Simulation summary

At the r2SCAN meta-GGA level, rhombohedral In4P3As (11-20) in R3m (6.3 Å film) shows an ionization potential of 5.35 eV.

According to r2SCAN meta-GGA, trigonal AlGeO3 (10-10) in P-31m (8.4 Å film) has an ionization potential of 6.90 eV.

At the HSE03 level, a nanosheet of TiSn4S5Se5 shows an ionization potential of 6.37 eV.

According to r2SCAN+D4, the (100) surface of InAl2NP2 in Imm2 (9.4 Å film) has an ionization potential of 5.71 eV.

At the HSE06 hybrid DFT level, 2H-CuAlO2 (10-10) (7.4 Å film) shows an ionization potential of 5.43 eV.

According to DFT (PBEsol), a (010)-oriented film of Ag2Cu2TeO6 (about 9 Å thick (on the ordered crystal's own axes), with Co for the outermost Cu) has an ionization potential of 4.84 eV.

At the r2SCAN meta-GGA level, the (100) surface of In2PAs in Pca21 (3.6 Å film) shows an ionization potential of 5.62 eV.

At the MS0 level, trigonal HgZn2Se2Te (11-20) in P3m1 (8.4 Å film) shows an ionization potential of 5.56 eV.